| Formula | System | Method | Remark | Result |
|---|---|---|---|---|
| V_O carrying 2 extra F atoms near the HfO2/Ge(001) heterointerface | interface 1 (upper Ge(001) against HfO2) + 0.4 Å into a-HfO2 | HSE06 | one site in one model; one charge is only metastable; includes a wider rearrangement of the stack; this method missed its lab check | Et − Ev (0/-1), Ge 1.12 eV; Et − Ev (0/-2), Ge 0.87 eV |
| amorphous In-Ga mixed oxide with a molar In-to-Ga ratio of 2:1 | O atom (bonded to 2 In and 1 Ga at 1.85 to 2.14 Å) (the lower in coupling of 2 such), quenched, defect-free, sample ID 4 | LAK on r²SCAN geometries | such values missed their lab check; a learned potential made the glass | C_Q (e²qQ/h) of ¹⁷O 2.50 MHz |
| OH-terminated monoclinic HfO2(001) (7.6 bridging OH nm⁻²) | band of the antisymmetric Hf-O stretch of OH bonded to two Hf (4 modes per cell) at the reacting site after the step O-H* + MoO2Cl2 → O-MoO2Cl* + HCl, computational cell 1.1 nm² in area | PBEsol | not checked against measurements; the product may have lower forms; less sure, as it couples to atoms that were held; rough, from few k-points | in-plane infrared intensity Ix + Iy per cell 940 km/mol |
| (110) slab in vacuum with 4 cation layers cleaved from bulk α-PbO2-type GeO2 (space group Pbcn) | top and bottom surfaces each with 2 H2O added per 33 Å², Miller indices of the 4.3 × 5.3 × 4.8 Å cell | r²SCAN+rVV10 | this method missed its lab check | surface energy per unit area (mean of both faces, relative to the crystal and free H2O at 0 K) -0.33 J/m2; binding energy per adsorbed H2O relative to the pristine film (negative for favorable binding) -2.070 eV |
| the reaction CH2CH(O)CCH* + O* → CHCCH(CH)O* + OH* on Rh(100) | - | r²SCAN+rVV10//rev-vdW-DF2 | the same calculation in rev-vdW-DF2 missed its lab check | barrier height from the separately adsorbed reactants 1.15 eV |
| cubic diamond (C) | substitutional lanthanum dopant, neutral charge state, 1 unpaired electron, defect concentration 1 × 10²⁰ cm⁻³, T = 300 K, RTA | r²SCAN + T-matrix and Boltzmann transport | this method missed its lab check; leaves out scattering by the defect's spin or reorientation; rough, as its electronic state depends on the k-points; the force constants are rough | vibrational frequency below which modes carry 50% of the phonon heat flux 12 THz; Λph at 50% cumulative κph 120 nm |
| breaking of the Ge-Si bond in a cluster model of SiGe, GeH2(SiH3)-SiH3, on reaction with HF2⁻ in the aqueous phase | 6 extra explicit H2O, [etchant] = 1 M, direct route, no adduct | ωB97M-V/C-PCM//B3LYP-D4 | this method missed its lab check; ωB97M-V's barriers for Ge and SiGe are far above those from measured etch rates | free energy of activation ΔG_act (25 °C, max. rise from reactants or any prior minimum) 168.4 kJ mol⁻¹; log10 of the reaction rate per bond in 1/s from the Eyring equation at 25 °C with 1 M etchant -16.7 |
| the aqueous reaction CH3COOH + Si(OH)2(CH3)(OSiH3) → Si(OH)2(CH3)(OC(O)(CH3)) + SiH3(OH) | undissociated molecules at 1 mol/L in pure water, no explicit solvent | PBE0-D3(BJ)/SMD//B3LYP-D4 | checked against only a few measurements | ΔG of reaction (25 °C) 24.2 kJ mol⁻¹ |
| (0001)-oriented wurtzite AlN between shorted (111)-oriented platinum electrodes | 8 cation planes thick, fcc Pt strained to fit the film, abrupt single-domain model, with 1/3 N removed and 1/3 O added for each outermost cation at its top interface | PBEsol with a finer k-mesh on r²SCAN+rVV10 geometries | not checked against measurements; an electrode reconstructed | energy difference between polarization states (up minus down) 0.20 J/m2 |
| OH-terminated α-cristobalite SiO2(101) bearing 4.9 single Si–OH groups per square nanometer | intact adsorbed tBuNH2, coverage = 0.61/nm2 | r²SCAN on r²SCAN+rVV10 geometries | - | ΔVL on adsorption with respect to the adsorbate-free substrate -0.45 eV |
| CH2CCH surface species on a NiAl(100) slab with aluminum termination | - | r²SCAN+rVV10//rev-vdW-DF2 | the same calculation in rev-vdW-DF2 missed its lab check | ΔEf [CH4(g)/H2(g) reference] 2.53 eV |
| cyclo[CH(SiCl3)CHCHCHCH] adsorbed on Si/Ti-terminated C54-TiSi2(131) (axes a < b < c) | - | rev-vdW-DF2 | some starts fell apart, so it may be short-lived | shortest Cl–Ti bond length between adsorbate and surface 2.64 Å; shortest C–Si bond length between adsorbate and surface 2.13 Å; shortest C–Ti bond length between adsorbate and surface 2.32 Å; longest Cl-Si bond length in the adsorbate 2.15 Å; adsorbate Si–C bond length 1.88 Å; longest carbon-carbon bond length in the adsorbate 1.54 Å |